DFT results

Task: estimate the r²SCAN result for tetragonal Ca2Ge4MgNi3 [P-4m2, tetragonal].
Answer: wavelength (dip in reflectance) 420 nm and reflectance (dip in reflectance) 32 %

Q: What does r²SCAN give for cubic Co4FeSc [F-43m, cubic]?
A: The wavelength (dip in reflectance) is 560 nm and the reflectance (dip in reflectance) is 56 %.

Q: What does r2SCAN+rVV10 give for La6SnP2Se3 [C2/m]?
A: The wavelength (dip in reflectance) is 610 nm and the reflectance (dip in reflectance) is 22 %.

Q: What does r²SCAN give for orthorhombic InMg3Zn2 [Cmmm, orthorhombic]?
A: The wavelength (dip in reflectance) is 560 nm and the reflectance (dip in reflectance) is 70 %.

Task: estimate the r²SCAN result for tetragonal AsLaTi [P4/nmm, tetragonal].
Answer: wavelength (dip in reflectance) 440 nm and reflectance (dip in reflectance) 33 %

Q: What does r²SCAN give for tetragonal MgPt3Sr2Zn4 [P-4m2, tetragonal]?
A: The wavelength (dip in reflectance) is 700 nm and the reflectance (dip in reflectance) is 63 %.

Task: estimate the r²SCAN result for CaAuIn4 [Pmma].
Answer: wavelength (dip in reflectance) 620 nm and reflectance (dip in reflectance) 69 %

Q: What does r²SCAN give for tetragonal PSe3Y4 [I4/mmm, tetragonal]?
A: The wavelength (dip in reflectance) is 510 nm and the reflectance (dip in reflectance) is 8 %.

Task: estimate the r²SCAN result for La6CS5 [C2/m].
Answer: wavelength (dip in reflectance) 530 nm and reflectance (dip in reflectance) 13 %

Q: What does r²SCAN give for V2NiCu [P4/mmm]?
A: The wavelength (dip in reflectance) is 540 nm and the reflectance (dip in reflectance) is 51 %.

Q: What does r²SCAN give for hexagonal Al3CoSc3Sn2 [P-62m, hexagonal]?
A: The wavelength (dip in reflectance) is 660 nm and the reflectance (dip in reflectance) is 47 %.

Q: What does r²SCAN give for Mg2CuAu4In [R-3m]?
A: The wavelength (dip in reflectance) is 690 nm and the reflectance (dip in reflectance) is 72 %.

Q: What does r²SCAN give for hexagonal CuIn5Y3 [P-62m, hexagonal]?
A: The wavelength (dip in reflectance) is 610 nm and the reflectance (dip in reflectance) is 49 %.

Task: estimate the r²SCAN result for Zr6CON2 [R3].
Answer: wavelength (dip in reflectance) 430 nm and reflectance (dip in reflectance) 38 %

Q: What does r²SCAN give for orthorhombic AlCu2SiSr [Imm2, orthorhombic]?
A: The wavelength (dip in reflectance) is 630 nm and the reflectance (dip in reflectance) is 46 %.

Task: estimate the r²SCAN result for rhombohedral Ga4IrPd2Sr [R-3m, rhombohedral].
Answer: wavelength (dip in reflectance) 410 nm and reflectance (dip in reflectance) 33 %

Task: estimate the r²SCAN result for hexagonal Al3La3RuSn2 [P-62m, hexagonal].
Answer: wavelength (dip in reflectance) 720 nm and reflectance (dip in reflectance) 46 %

Task: estimate the r2SCAN+rVV10 result for La3InTe2 [Immm].
Answer: wavelength (dip in reflectance) 440 nm and reflectance (dip in reflectance) 22 %

Q: What does r²SCAN give for monoclinic Ge4Ir2Sr3 [C2/m, monoclinic]?
A: The wavelength (dip in reflectance) is 420 nm and the reflectance (dip in reflectance) is 37 %.

Task: estimate the r²SCAN result for orthorhombic Mo5SiTa6 [Immm, orthorhombic].
Answer: wavelength (dip in reflectance) 400 nm and reflectance (dip in reflectance) 53 %

Q: What does r²SCAN give for tetragonal Mg3TiZr12 [P4/mmm, tetragonal]?
A: The wavelength (dip in reflectance) is 450 nm and the reflectance (dip in reflectance) is 54 %.

Q: What does r²SCAN give for cubic IrPtScSn [F-43m, cubic]?
A: The wavelength (dip in reflectance) is 450 nm and the reflectance (dip in reflectance) is 37 %.

Q: What does r²SCAN give for tetragonal Ir4Si3TiY2 [P-4m2, tetragonal]?
A: The wavelength (dip in reflectance) is 500 nm and the reflectance (dip in reflectance) is 43 %.

Task: estimate the r²SCAN result for Hf3PdZn2 [P4mm].
Answer: wavelength (dip in reflectance) 550 nm and reflectance (dip in reflectance) 50 %

Q: What does r²SCAN give for orthorhombic BaCa2Ga4 [Immm, orthorhombic]?
A: The wavelength (dip in reflectance) is 500 nm and the reflectance (dip in reflectance) is 40 %.

Task: estimate the r²SCAN result for Pt2ZrAl [P63/mmc].
Answer: wavelength (dip in reflectance) 600 nm and reflectance (dip in reflectance) 36 %

Task: estimate the r²SCAN result for cubic Ca2CoLa6Ru [Fm-3m, cubic].
Answer: wavelength (dip in reflectance) 630 nm and reflectance (dip in reflectance) 50 %

Q: What does r2SCAN+rVV10 give for hexagonal AsHgK [P63/mmc, hexagonal]?
A: The wavelength (dip in reflectance) is 720 nm and the reflectance (dip in reflectance) is 28 %.

Q: What does r²SCAN give for tetragonal Ag3AuCa4 [P4/mmm, tetragonal]?
A: The wavelength (dip in reflectance) is 710 nm and the reflectance (dip in reflectance) is 62 %.

Task: estimate the r²SCAN result for rhombohedral PSU2 [R-3m, rhombohedral].
Answer: wavelength (dip in reflectance) 490 nm and reflectance (dip in reflectance) 28 %

Task: estimate the r²SCAN result for tetragonal Al4MnNi3 [P4/mmm, tetragonal].
Answer: wavelength (dip in reflectance) 510 nm and reflectance (dip in reflectance) 41 %

Q: What does r²SCAN give for CaSc4Rh5 [P4/mmm]?
A: The wavelength (dip in reflectance) is 430 nm and the reflectance (dip in reflectance) is 26 %.